Q: What does TM give for the (11-20) surface of Ni2AgCuIn2 (space group P3m1) (8.7 Å film)?
A: The calculated band gap is 0.00 eV.

Task: estimate the HISS result for a substitutional Sb impurity at the Se site in tetragonal NpOSe (space group #129) (1 in 8).
Answer: net spin moment of the cell 26.51 μB and largest spin moment on one atom 3.224 μB

Q: What does MS-PBEl give for a substitutional N impurity at the O site (site 2 of 4) in rhombohedral Sc2ZnO4 (space group #160) (1 in 16)?
A: The net spin moment of the cell is 0.999 μB and the largest spin moment on one atom is 0.514 μB.

Task: estimate the SevenNet-l3i5 (machine-learned potential) result for LiSr2RuO6 (space group I4/m).
Answer: formation energy -1.85 eV per atom

Task: estimate the mBEEF result for the (100) surface plane of tetragonal BaMgCuAs2 (space group #119) (8.4 Å film).
Answer: density of states within about 0.2 eV of the Fermi level 0.236 states/eV per atom

Task: estimate the r2SCAN result for CuInSn (space group P42/mmc).
Answer: formation energy -0.01 eV per atom

Q: What does HSE06 give for monoclinic Ag2Cu3AuI8 (space group #5)?
A: The calculated band gap is 0.00 eV.

Q: What does r2SCAN give for Hf substituting for Sc in Sc3MoO6 (space group R-3) (1 in 12) (remark: doubtful: two programs disagree under PBEsol)?
A: The calculated gap between filled and empty levels is 0.733 eV.

Q: What does PBEsol give for orthorhombic Zr4Zn6AlSn5 (space group #69)?
A: The formation energy is -0.32 eV per atom.

Task: estimate the r2SCAN result for monoclinic Hf2ZrNi4Si4 (space group #12).
Answer: lattice constant a 7.421 Å, lattice constant b 12.59 Å and lattice constant c 3.831 Å

Q: What does PET-MAD-S 1.6 (machine-learned potential) give for Nb3AgHg (space group Fmm2)?
A: The bulk modulus is 128 GPa.

Task: estimate the r2SCAN result for Ca2Rh3NiGa4 (space group P-4m2).
Answer: lattice constant a 4.147 Å and lattice constant c 10.23 Å